DFT results

ZnSe (Fm-3m)
functional: DFT-PBEsol
calculated electronic band gap: 0.0 eV
lab value: ZnSe (F-43m): band gap = 2.7 eV (bulk)

YbOBr (P4/nmm), sheet, 3 layers
functional: optB86b-vdW
remark: 4f levels left out
calculated electronic band gap: 4.4 eV

Sc$_{2}$RuIr (Fm-3m)
functional: DFT-HSE06
calculated electronic band gap: 0.0 eV

Zr$_{5}$In(1 0 0) slab (Cmmm), thickness t = 6.6 Å
functional: DFT-r2SCAN
calculated electronic band gap: 0.0 eV

CaPtH4, (001) film, about 10 Å thick (on the ordered crystal's own axes), with Br for the outermost H
functional: HSE12
calculated electronic band gap: 0.0 eV

Ta2Ru (Fmmm)
functional: DFT (LDA)
calculated electronic band gap: 0.0 eV

TaRh$_{2}$Al (I4/mmm)
functional: DFT-HSE06
calculated electronic band gap: 0.0 eV

TiPtS$_{4}$ (I4$_{1}$md)
functional: DFT-HSE06
calculated electronic band gap: 0.0 eV

ordered Sn$_{0.8}$Ge$_{0.2}$Te(1 0 0) slab (I4), thickness t = 19.7 Å
functional: HSE12
calculated electronic band gap: 1.1 eV

ordered Mg$_{0.4}$Zn$_{0.6}$Se(1 0 0) slab (I-4m2), thickness t = 6.1 Å
functional: r2SCAN+D3(BJ)-ATM
calculated electronic band gap: 2.3 eV

PdPtGe(1 0 0) slab (I-4m2), thickness t = 7.9 Å
functional: DFT-HSE06
calculated electronic band gap: 0.0 eV

Ta$_{2}$MoCrN$_{4}$(11-20) slab (P-6m2), thickness t = 4.2 Å
functional: HSE12s
calculated electronic band gap: 0.0 eV

Sr$_{3}$Ga$_{4}$(0 1 0) slab (Immm), thickness t = 9.4 Å
functional: DFT-r2SCAN
calculated electronic band gap: 0.0 eV

WNi$_{3}$(0001) slab (P6$_{3}$/mmc), thickness t = 4.2 Å
functional: DFT-PBEsol
calculated electronic band gap: 0.0 eV

CaY$_{4}$Rh$_{5}$(1 1 0) slab (P4/mmm), thickness t = 7.2 Å
functional: HSE12s
calculated electronic band gap: 0.0 eV

NaBH$_{3}$(1 0 0) slab (P-1), thickness t = 14.3 Å
functional: DFT-r2SCAN
remark: doubtful: a missing or small moment may come from starting with too little spin, or none
calculated electronic band gap: 0.0 eV